Crystal, Symmetry, System, Functional, Lowest optical phonon frequency at Γ (imaginary shown as negative) [1/cm]
elemental phosphorus (P), P2/m, uniaxial strain ε = +0.5% along [010], r2SCAN+D3(BJ), 159.0